Simulation summary

We ran PBEsol on F at the Σ5 (001) twist GB in bcc Mo (area per solute atom of 0.99 nm²) (remark: the same calculation in r2SCAN missed its lab check) and found that its segregation energy from a substitutional site in bulk Mo (negative if bound) (most stable site) is -2.27 eV. When tetrakis(ethylmethylamido)hafnium adsorbed on a full inhibitor layer of acetic acid (bound by AcOH + NH2* → C2H3O2* + NH3; 4.3 per nm²) on amorphous Si3N4 with 4.3 NH2 and 4.3 NH per nm² (1.16 nm² cell) is calculated with rev-vdW-DF2//r2SCAN+rVV10 (remark: not checked against measurements; crowded by its periodic images; one patch of a glass that a learned potential made; the slab has a lower form), the molecular adsorption energy (negative if bound) is -0.85 eV. We ran ωB97M-V//r2SCAN+rVV10 on the etch step F2(g) → F (on 1 Hf) + F (on 2 Hf) (F2 breaking its F-F bond) on clean m-HfO2(-111) (surface unit cell of 1.31 nm²) (remark: not checked against measurements; other bonds change too) and found that its reaction energy (from the separated reactants to the product) is -3.43 eV. We ran HSE06 on r2SCAN geometries on an O atom (bonded to 3 In and 1 Zn at 1.97 to 2.32 Å) in amorphous In-Ga-Zn-O (In:Ga:Zn = 3:1:2) (pristine, quenched model 7) (remark: such values missed their lab check; a learned potential made the glass) and found that its quadrupole coupling C_Q of ¹⁷O is -3.98 MHz. We ran r2SCAN ΔSCF on r2SCAN+rVV10 geometries on an N atom (bonded to 2 C and Ti, and to Ir of the surface; one of 3 alike) of intact adsorbed Ti(NMe2)4 on uncovered (111) face of iridium (at a coverage of 0.98/nm²) (remark: not checked against measurements) and found that its core-level N 1s binding-energy shift (relative to N bonded to 2 C and Ti in gaseous Ti(NMe2)4, after adding the adsorbate-free surface's work function) is 1.40 eV, its initial-state part of the N 1s shift (relative to N bonded to 2 C and Ti in gaseous Ti(NMe2)4, after adding the adsorbate-free surface's work function) is 3.70 eV and its final-state (screening) part of the N 1s shift (relative to N bonded to 2 C and Ti in gaseous Ti(NMe2)4, after adding the adsorbate-free surface's work function) is -2.30 eV. When HfNi3 (space group P63/mmc) is calculated with r2SCAN + Boltzmann transport with electron-phonon scattering (remark: this method missed its lab check), the phonon-limited resistivity at 295 K (along a) is 20.9 μΩ cm, the phonon-limited resistivity at 295 K (along c) is 13.3 μΩ cm, the phonon-limited resistivity at 295 K (from the conductivity's mean over directions) is 17.5 μΩ cm and the electron mean free path at 295 K, as ρλ over the phonon-limited resistivity is 22.2 nm. When S in place of Al at the NiAl(110) / TaN(0001) (WC-type, Ta-terminated) coincidence interface (1 solute per 1.51 nm², 13:20 surface unit cell match, twist angle 16.1°, TaN strain 1.5% and -0.6%) is calculated with PBEsol (remark: the same calculation in r2SCAN missed its lab check; an idealized interface, with no sites tried inside the TaN; the conductor would break within itself first), the Rice-Wang change in the work of separation per solute atom (negative if embrittling) (solute on the TaN fracture surface) is -1.68 eV. When a freestanding GaN thin film with (0001) orientation and 7 cation layers derived from the wurtzite structure (P63mc) (zero adsorbate coverage) is calculated with r2SCAN+rVV10 (remark: not checked against measurements), the mean cation Bader charge in cation layer 7 (counted from the polarization's positive face) is 1.65 e. When ZrMoSi (space group Pnma) (geometry optimized at the r²SCAN level, axis convention b < a < c) is calculated with HSE06, the product ρλ of resistivity and mean free path (constant mean free path, along a) is 20.2 ×10⁻¹⁶ Ω m², the product ρλ of resistivity and mean free path (constant mean free path, along b) is 32.1 ×10⁻¹⁶ Ω m², the product ρλ of resistivity and mean free path (constant mean free path, along c) is 23.5 ×10⁻¹⁶ Ω m² and the product ρλ of resistivity and mean free path (constant mean free path, from the conductivity's mean over directions) is 24.3 ×10⁻¹⁶ Ω m². We ran PBEsol (partly with r2SCAN force constants) + T-matrix and Boltzmann transport on a selenium substitutional in diamond cubic elemental silicon (charge +2, defect conc. 1E20 cm-3, w/o free-carrier scattering) (remark: the same calculation in r2SCAN missed its lab check on dopants that give free carriers; from a small supercell, whose images affect the defect strongly) and found that its mean phonon-defect scattering rate from the mass change alone (1 THz) is 0.12 ns⁻¹, its mean phonon-defect scattering rate from the mass change alone (1.5 THz) is 0.77 ns⁻¹, its mean phonon-defect scattering rate from the mass change alone (2 THz) is 3.8 ns⁻¹, its mean phonon-defect scattering rate from the mass change alone (3 THz) is 100 ns⁻¹, its mean phonon-defect scattering rate from the mass change alone (4 THz) is 53 ns⁻¹ and its mean phonon-defect scattering rate from the mass change alone (6 THz) is 36 ns⁻¹. When the reaction Ru(Me-amd)* + O* → Ru* + CH3NC(CH3)(O)NCH3* on Ru(10-15) (Me-amd: N,N'-dimethylacetamidinate) is calculated with r2SCAN+rVV10//rev-vdW-DF2 (remark: this method puts whole depositions too far uphill), the reaction energy (each species adsorbed separately) is 1.14 eV. We ran B2GP-PLYP-D3(BJ)//ωB97X-D3(BJ) on the gas-phase ion-pair formation e⁻ + ZrF4(thf) → ZrF4⁻ + THF⁺ + e⁻ (thf: tetrahydrofuran) (remark: not checked against measurements) and found that its thermochemical threshold energy at 0 K is 9.84 eV. We ran r2SCAN+rVV10 on ClF3 on Si-CH3-terminated α-cristobalite SiO2(101) (4.9 Si-CH3 per nm²) (molecular adsorption, coverage 0.61 nm⁻²) (remark: at best metastable, as a reacted form is lower in r2SCAN+rVV10) and found that its deformation energy of the surface is 0.07 eV, its deformation energy of the adsorbate is 0.02 eV, its interaction energy of the deformed adsorbate and surface is -0.56 eV, its nonlocal dispersion term of the adsorption energy is -0.24 eV, its zero-point energy change on adsorption is 0.02 eV and its highest harmonic wavenumber of the adsorbate is 699 cm-1. When the reaction NH3(g) → N(surface) + 3/2 H2(g) on Ni(100) slab, initially bare, with N surface coverage of 4.2 atoms per square nanometre (surface unit cell of 0.96 nm²) is calculated with r2SCAN+rVV10 (remark: this method missed its lab check; its electronic state is in doubt), the mean reaction energy (from zero up to this coverage) is -0.19 eV. We ran optB88-vdW//r2SCAN+rVV10 on the reaction Ru(dmbd)(CO)3 → Ru(dmbd)(CO)2* + CO* (Ru(dmbd)(CO)3 = tricarbonyl(2,3-dimethylbutadiene)ruthenium) at a full inhibitor layer of butanethiol (bound by BuSH → C4H9S* + ½ H2; 5.6 per nm²) on bare (100) face of TiN (1.78 nm² surface unit cell) (remark: not checked against measurements; from a constrained structure, not a true saddle; the inhibitors move aside, over an unknown barrier; the reference layer relaxed to a lower form) and found that its transition-state energy (relative to the separated reactants) is 5.63 eV and its shift of the transition-state energy by the inhibitor (inhibited less uninhibited surface, each at its best site) is 6.48 eV. When the gas-phase reaction Cu(acac)(NMe3) → Cu(acac) + NMe3 (acac: acetylacetonato) is calculated with ωB97M-V//PBE0-D3(BJ) (remark: this method missed its lab check), the bond dissociation enthalpy at 298 K is 120.2 kJ/mol, the Gibbs energy of reaction at 298 K and 1 bar is 73 kJ/mol, the Gibbs energy of reaction at 500 K and 1 bar is 38 kJ/mol and the Gibbs energy of reaction at 700 K and 1 bar is 5 kJ/mol.